{"compound": "Ti5PtZn2", "space_group": "I4/mmm", "system": "(100)-oriented surface, 7.6 Å film", "method": "r²SCAN", "electron work function [eV]": 4.05}